[DD-RSH-CAM] wurtzite ZnO (space group P63mc), Bi on Zn's site (remark: a further charge may be stable): highest stable charge = 1 e, lowest stable charge = 0.00 e
[r²SCAN with HSE06 band edges] diamond-cubic Ge (space group No. 227), aluminum interstitial (remark: a lower state may be missing; this method missed its lab check): highest stable charge = 1 e, lowest stable charge = 0.00 e
[r²SCAN+rVV10 with HSE06 band edges] 2H-MoSe2 (space group P63/mmc), Ta on Mo's site (remark: a further charge may be stable; this method missed its lab check): highest stable charge = 0.00 e, lowest stable charge = -1 e
[DD-RSH-CAM] zinc-blende GeSi (space group F-43m), Se on Ge's site (remark: a further charge may be stable): highest stable charge = 2 e, lowest stable charge = 0.00 e
[r²SCAN with HSE06 band edges] 4H-SiC, cadmium substituting for silicon, on the 2b site with 4 C neighbours at a mean 1.89 Å (remark: a further charge may be stable): highest stable charge = 1 e, lowest stable charge = -2 e
[HSE] ZrSiO4 (space group I41/amd), Zn on Zr's site (remark: a further charge may be stable): highest stable charge = 0.00 e, lowest stable charge = -2 e
[DD-RSH-CAM] HfZrO4 (space group No. 65), indium substituting for zirconium (remark: a lower state may be missing; the carriers may be the host's own; a charge may not be stable; a further charge may be stable; this method missed its lab check): highest stable charge = 1 e
[HSE] yttrium aluminum garnet (Y3Al5O12), germanium substituting for aluminum, on the 24d site with 4 O neighbours at a mean 1.77 Å (remark: this method missed its lab check): highest stable charge = 1 e, lowest stable charge = -1 e
[DD-RSH-CAM] wurtzite GaN (space group P63mc), S on N's site (remark: a further charge may be stable; this method missed its lab check): highest stable charge = 1 e, lowest stable charge = 0.00 e
[HSE] zinc-blende CdS (space group F-43m), Ge on S's site (remark: a further charge may be stable): highest stable charge = 4 e, lowest stable charge = -1 e
[DD-RSH-CAM] cubic SrTiO3 (space group No. 221), ruthenium interstitial (remark: a lower state may be missing; a further charge may be stable; this method missed its lab check): highest stable charge = 4 e, lowest stable charge = 0.00 e
[DD-RSH-CAM] monoclinic ZrO2, aluminum interstitial (remark: a lower state may be missing; a further charge may be stable; this method missed its lab check): highest stable charge = 3 e, lowest stable charge = 0.00 e
[HSE] rutile TiO2 (space group No. 136), potassium substituting for titanium: highest stable charge = 1 e, lowest stable charge = -3 e
[DD-RSH-CAM] rhombohedral Bi2Te3 (space group R-3m), As on Te's site, on the 6c site with 3 Bi + 2 Te neighbours at a mean 3.36 Å (remark: this method missed its lab check): highest stable charge = 0.00 e, lowest stable charge = -1 e
[HSE] GeSi3 (space group P-4m2), Mg on Ge's site, an ordered alloy (remark: this method missed its lab check): highest stable charge = 0.00 e
[r²SCAN with HSE06 band edges] GaAl7N8 (space group No. 8), antimony substituting for aluminum, an ordered alloy, on the 4b site with 4 N neighbours at a mean 1.89 Å: highest stable charge = 2 e, lowest stable charge = -2 e
[DD-RSH-CAM] alpha-Al2O3, sodium substituting for aluminum (remark: a further charge may be stable): highest stable charge = 0.00 e, lowest stable charge = -2 e
[DD-RSH-CAM] monoclinic As2Se3, silicon interstitial (remark: a further charge may be stable; a lower state may be missing; this method missed its lab check): highest stable charge = 2 e, lowest stable charge = 0.00 e
[HSE] ferroelectric LiNbO3 (space group No. 161), lanthanum substituting for lithium (remark: the carriers may be the host's own; a charge may not be stable; a further charge may be stable): highest stable charge = 3 e
[DD-RSH-CAM] h-BN (space group P63/mmc), interstitial F (remark: a lower state may be missing; a further charge may be stable; this method missed its lab check): highest stable charge = 1 e, lowest stable charge = -1 e
[r²SCAN with HSE06 band edges] B-Ta2O5, boron interstitial (remark: a lower state may be missing; a further charge may be stable): highest stable charge = 3 e, lowest stable charge = 1 e
[HSE] β-Si3N4, titanium substituting for silicon (remark: a further charge may be stable; this method missed its lab check): highest stable charge = 0.00 e
[dielectric-dependent range-separated hybrid r²SCAN] As substituting for Se in free-standing monolayer 1T-PtSe2: highest stable charge = 1 e, lowest stable charge = -1 e
[DD-RSH-CAM] diamond (C), substitutional zirconium atom: highest stable charge = 1 e, lowest stable charge = -1 e